First-principles data

crystal; space group; system; functional; remark; result
PdNi3C; Pm-3m; -; N12; without LO-TO splitting; top zone-centre optical mode 530 1/cm
Si2CGe; Pmm2; -2.25% uniaxial deformation along [010]; DFT (PBEsol); -; "lattice parameter along the a axis 3.441 Å; lattice constant b 3.489 Å; c lattice constant 5.094 Å; crystallographic density Dx 3.824 g/cm³; nearest-neighbor distance averaged over all atoms 2.075 Å; minimum first-shell distance around Ge 2.066 Å"
Sn3S5Te; P31m; -; r2SCAN+rVV10; -; CBM effective mass 0.40 mₑ
In5CuS4Se4; P-42m; -; DFT (PBEsol); -; formation enthalpy -0.5 eV atom⁻¹